First-principles data

Crystal & Method & Remark & Energy change per atom on transferring metal from its unstrained bulk to monolayer 3 [eV] \\
\hline
Al grown pseudomorphically on the clean (100) surface of cubic TaN & DFT (PBEsol) & the same calculation in r2SCAN+rVV10 missed its lab check on wetting; a layer relaxed to another structure in this method; a form with a torn or sheared substrate is lower; a soft, vacancy-free slab, unlike the real crystal; the slab's layers can slide, which moves energies by 0.2 eV & 0.14 \\